Computed values

hafnon (hafnium(IV) silicate), Co_{Hf} center, overall spin moment 4 μB when the defect charge is -1, 3 μB when it is -2 by DD-r²SCAN (remark: a real capture probably passes through an excited state; from an extrapolated curve; such barriers missed their lab check, and real ones can be far lower) -> ΔE_b for hole capture, q = -2 (classical, from potential energy curves along the configuration coordinate) 1.04 eV
rutile titanium(IV) oxide, Re_{Ti} center, overall spin moment 3 μB when the defect charge is 0, 4 μB when it is -1 by HISS (remark: the spin is unsure; depends on the cell's size; from an extrapolated curve; such barriers missed their lab check, and real ones can be far lower) -> electron capture barrier E_b (classical, CCD, initial charge state q = 0) 0.02 eV, ΔE_b for e⁻ capture (Marcus), initial charge state 0 0.02 eV
zinc-blende ZnSe, Ge_{Zn} center, overall spin moment 1 μB when the defect charge is +1, 0 μB when it is 0 by r2SCAN (remark: such barriers missed their lab check, and real ones can be far lower) -> electron capture barrier E_b (classical, CCD, initial charge state q = +1) 0.19 eV, ΔE_b for e⁻ capture (Marcus), initial charge state +1 0.20 eV, ΔE_b for hole capture, q = 0 (classical, from potential energy curves along the configuration coordinate) 0.29 eV, Marcus-theory energy barrier to hole capture, initial charge 0 0.19 eV
monoclinic gallium sesquioxide, (V_{O} + Sn_{Ga}) complex, Ga site with 4 O neighbours at a mean 1.84 Å and O site with 3 Ga neighbours at a mean 1.91 Å, magnetic moment 1 μ_B at q = +2 and 0 μ_B at q = +1, metastable configuration at q = +2 by HISS (remark: one charge is never the lowest (negative U); the pair isn't bound at some charges; the host also self-traps holes; such barriers missed their lab check, and real ones can be far lower) -> ΔE_b for hole capture, q = +1 (classical, from potential energy curves along the configuration coordinate) 0.13 eV, Marcus-theory energy barrier to hole capture, initial charge +1 0.09 eV
ceria (ceric oxide) (Fm3̄m), V_{O} center, overall spin moment 0 μB when the defect charge is +2, 1 μB when it is +1 by HISS (remark: from an extrapolated curve; such barriers missed their lab check, and real ones can be far lower) -> electron capture barrier E_b (classical, CCD, initial charge state q = +2) 0.02 eV
monoclinic hafnium(IV) oxide, (V_{O} + C_{O}) complex, O sites: CN = 4 to Hf, d_avg = 2.20 Å, and CN = 3 to Hf, d_avg = 2.08 Å, M = 0 μB (q = +2), 1 μB (q = +1), metastable at q = +2 by HISS (remark: one charge is never the lowest (negative U); a lower electronic state was found; the carrier changes its orbital on the way; one vibration describes it poorly; from an extrapolated curve; such barriers missed their lab check, and real ones can be far lower) -> electron capture barrier E_b (classical, CCD, initial charge state q = +2) 0.00 eV
wurtzite gallium mononitride, (V_{Ga} + Cd_{Ga}) complex, M_tot = 2 μ_B at q = 0, M_tot = 3 μ_B at q = -1, metastable state at q = 0 by HSE06 (remark: the same atoms are lower as another defect; may be a broken-symmetry spin state; the spin is unsure; the carrier's state changes on the way, so the curve is extrapolated; the carrier changes its orbital on the way; from an extrapolated curve; such barriers missed their lab check, and real ones can be far lower) -> electron capture barrier E_b (classical, CCD, initial charge state q = 0) 2.13 eV
bixbyite diindium trioxide, Ag_{In} center, In site surrounded by 6 O atoms averaging 2.19 Å away, m_tot(q = +1) = 1 μB, m_tot(q = 0) = 0 μB, q = +1 not in its ground-state configuration by HISS (remark: the host also self-traps holes; from an extrapolated curve; such barriers missed their lab check, and real ones can be far lower) -> ΔE_b for hole capture, q = 0 (classical, from potential energy curves along the configuration coordinate) 0.01 eV
diamond cubic elemental silicon (Fd3̄m), (Fᵢ + Sn_{Si}) complex, M_tot = 0 μ_B at q = +1, M_tot = 1 μ_B at q = 0, metastable state at q = +1 by HISS (remark: it has rearranged away from the named sites; one charge is never the lowest (negative U); the pair isn't bound at some charges; from an extrapolated curve; such barriers missed their lab check, and real ones can be far lower) -> electron capture barrier E_b (classical, CCD, initial charge state q = +1) 0.02 eV, ΔE_b for e⁻ capture (Marcus), initial charge state +1 0.00 eV, Marcus-theory energy barrier to hole capture, initial charge 0 2.44 eV
A-lanthanum sesquioxide, Cr_{La} center, overall spin moment 1 μB when the defect charge is +2, 2 μB when it is +1 by HSE06 (remark: the carrier changes its orbital on the way; the host also self-traps holes; from an extrapolated curve; such barriers missed their lab check, and real ones can be far lower) -> ΔE_b for hole capture, q = +1 (classical, from potential energy curves along the configuration coordinate) 0.00 eV
wurtzite zinc monoxide, (Hᵢ + Cu_{Zn}) complex, overall spin moment 1 μB when the defect charge is +1, 0 μB when it is 0 by HISS (remark: from an extrapolated curve; such barriers missed their lab check, and real ones can be far lower) -> ΔE_b for hole capture, q = 0 (classical, from potential energy curves along the configuration coordinate) 0.35 eV
cubic boron nitride (F4̄3m), Mn_{B} center, overall spin moment 2 μB when the defect charge is +2, 1 μB when it is +1 by DD-r²SCAN (remark: such barriers missed their lab check, and real ones can be far lower) -> ΔE_b for hole capture, q = +1 (classical, from potential energy curves along the configuration coordinate) 0.15 eV, Marcus-theory energy barrier to hole capture, initial charge +1 0.12 eV